Computed values

formula  space group  system  lab value  method  remark  electron effective mass [m0]
Ba2SrS3  P-3m1  -  -  r2SCAN+D3(BJ)  -  0.43
wurtzite aluminium arsenide  -  under uniaxial strain of -1% in the [0001] direction  unstrained AlAs (zincblende, F-43m): electron mass 0.35 m_e (X minimum)  PBEsol+D3  doubtful  0.30
Ca3In2O6  I4/mmm  -  -  vdW-DF-cx  -  0.29
BaPbHf2O6  Pmm2  shear strain of +6.75% between the [001] and [010] directions  -  DFT-PBEsol  -  0.96
In2Ga3Al3Sb8  P3m1  -  -  DFT-HSE06  -  0.08
calcium indium oxide  I4/mmm  -  -  rev-vdW-DF2  -  0.19
KRb3Li4Te4  I4mm  -  -  HISS  -  0.26
YSc3BN5  Imm2  -  -  DFT-r2SCAN  -  1.99
ordered ZnS0.125Se0.875  P3m1  -  -  mBJ  -  0.20
CuCdAlSe3  Cm  on the lattice of CuCdAlS3  -  DFT-PBEsol  -  0.12
Ag3AsSe3  R3c  -0.75% biaxial strain in the (0001) plane  -  DFT-PBEsol  -  0.37
gallium orthovanadate  Pnc2  fixed GaNbO4 cell  -  mBEEF  doubtful  1.93